DFT results

formula & case & theory & remark & core-level Rh 3d5/2 binding energy (from the Fermi level, calibrated to one measured line) [eV] & core-level Rh 3d5/2 binding-energy shift (relative to the substrate's own line) [eV] \\
\hline
bare Rh(111) & surface Rh atom (bonded to 9 Rh, and to C and Ga of the adsorbate; 0.2 Å above the adsorbate-free surface's top heavy atom) beside reacted GaMe3 (split into CH3Ga (on Rh) and 2 × CH3 (on Rh)), coverage 1.01 per nm² & PBEsol ΔSCF on r²SCAN+rVV10 geometries & its lab check passed, but had no case like this; other products may be lower & 307.07 & -0.15 \\